Simulation summary

We ran HSE06 on r²SCAN geometries on a Ga atom (bonded to 4 O; 3.46 Å from the defect) at interstitial H (charge +1; as a hydroxyl; nearest metals Zn at 2.4 Å, In at 2.4 Å, Zn at 2.6 Å, Ga at 2.7 Å and Zn at 2.9 Å) in a-InGaZnO (In:Ga:Zn = 2:2:1) (remark: such values missed their lab check; a learned potential made the glass) and found that its nuclear quadrupole coupling constant C_Q of ⁷¹Ga is 20.7 MHz.